DFT results

Task: estimate the GGA-PBEsol result for a substitutional germanium impurity at the phosphorus site (site 2 of 2) in CsSiP2O7F (space group P21, no. 4) (site fraction 1/8).
Answer: substitution energy 4.87 eV

Q: What does GGA-PBEsol give for a substitutional iron impurity at the platinum site in BaPtGe3 (space group I4mm, no. 107) (site fraction 1/5)?
A: The substitution energy is 1.74 eV.

Task: estimate the HSE result for a substitutional lithium impurity at the mercury site in ordered Hg0.25Zn0.75Se (space group P3m1, no. 156) (site fraction 1/4).
Answer: substitution energy -0.94 eV

Task: estimate the mBEEF result for Sb substituting for Ge (next to 2 Ge and 2 Sn) in Sn5Ge5Si2 (space group Pm) (1 in 10) (remark: doubtful: it includes the strain energy of another functional's geometry).
Answer: substitution energy 0.40 eV

Q: What does GGA-PBEsol give for Pb substituting for Ta (site 2 of 3) in Ta3Nb3W2C4 (space group P3m1) (1 in 12)?
A: The substitution energy is 4.16 eV.

Task: estimate the r2SCAN+D3(BJ)-ATM result for a substitutional arsenic impurity at the silicon site (site 2 of 2) in CaSi3 (space group I4/mmm, no. 139) (site fraction 1/48).
Answer: substitution energy -0.44 eV

Q: What does HSE give for Sn substituting for As in Rb5AgAs2 (space group R-3m) (1 in 8)?
A: The substitution energy is 1.35 eV.

Q: What does GGA-PBEsol give for a substitutional iron impurity at the manganese site (site 2 of 2) in MnBi2S4 (space group P-1, no. 2) (site fraction 1/4) (remark: not the ground state; doubtful: it relaxed to a cell whose proportions differ from the given one's by over 8%)?
A: The substitution energy is 0.97 eV.

Task: estimate the HSE result for a substitutional aluminum impurity at the indium site in Ti2InN (space group R-3m, no. 166) (site fraction 1/7).
Answer: substitution energy -0.27 eV

Task: estimate the LDA result for a substitutional iodine impurity at the tellurium site in SbGaS2Te (space group Cc, no. 9) (site fraction 1/6) (remark: doubtful: it includes the strain energy of another functional's geometry).
Answer: substitution energy 0.07 eV

Task: estimate the r2SCAN+SOC result for a substitutional silicon impurity at the gallium site in ordered In0.75Ga0.25Bi (space group P-43m, no. 215) (site fraction 1/4).
Answer: substitution energy 1.11 eV

Q: What does SCAN give for a substitutional zinc impurity at the magnesium site (site 2 of 2) in β-magnesium molybdate (space group C2/m, no. 12) (site fraction 1/4) (remark: doubtful: it includes the strain energy of another functional's geometry)?
A: The substitution energy is 3.34 eV.